Calculated properties

- Nd3Ni2In2Sn5 intermetallic [Cmmm]: DFT-r2SCAN bulk modulus 76 GPa